Simulation summary

| formula | symmetry | case | theory | formation energy of the unrelaxed defect [eV] | Δμ_tot [μB] |
|---|---|---|---|---|---|
| alpha-quartz-type BPO4 | - | V_O⁰ center, site 6c at 0.12 0.72 0.78, O-rich | r2SCAN | 5.91 | 0.0 |
| La4Ni3O10 | Cmce, orthorhombic | V_Ni⁰ center, site 8f at 0 0.14 1.0, Ni-rich | r2SCAN+U | 4.46 | -4 |
| Sr2CaP4 | Fdd2, orthorhombic | V_P⁰ center, site 16b at 0.08 0.5 0.49, P-rich | r2SCAN+rVV10 | 2.01 | 1 |
| RbBe2(BO3)F2 | R-3c, rhombohedral | V_F⁰ center, F-rich | r2SCAN | 7.02 | 1 |
| zinc-blende CdTe | - | V_Te⁰ center, Te-rich | r2SCAN+rVV10 | 3.85 | 0.0 |
| pseudowollastonite-type SrGeO3 | - | V_Ge⁰ center, site 4e at 0 0.84 0.25, Ge-rich | r2SCAN | 11.71 | 2 |
| La4MgRu | F-43m, cubic | V_Mg⁰ center, Mg-rich | r2SCAN | 1.41 | 0.0 |
| low clinoenstatite MgSiO3 | - | V_O⁰ center, site 4e at 0.39 0.22 0.51, O-rich | r2SCAN | 6.82 | 0.0 |